First-principles data

r2SCAN+rVV10 predicts that a C atom (in C2H3Cl2HfO2; bonded to 2 O and C) of the adsorbed product of the step O-HfCl3* + AcOH → O-HfCl2(OAc)* + HCl (earlier: HfCl4 binds at O-H and loses Cl as HCl) on hydroxylated α-cristobalite SiO2(101) (single silanols, 4.9 OH/nm²) (adsorption density 0.61 nm⁻²) (remark: the product may have lower forms) has a shortest C–O bond of 1.26 Å, a largest bonded C–O distance of 1.30 Å, a C–C bond length of 1.48 Å and a height relative to the topmost heavy atom of the surface before adsorption of 2.0 Å.